- Mg-doped polar orthorhombic ZrO2 (Pca2₁) with Mg on 3.12% of cation sites and charge-compensating vacancies on 1.56% of O sites, Zr31MgO63 SQS (one configuration), (111) film strained biaxially by -1%, collective polarization reversal with role reversal of polar and spacer layers: DFT-PBEsol (remark: the same calculation in r2SCAN+rVV10 missed its lab check; real films switch at far lower fields) homogeneous-switching coercive field from the path's steepest slope, forward 8.5 MV/cm, theoretical intrinsic coercivity from the steepest slope of the polarization-reversal path, backward 5.9 MV/cm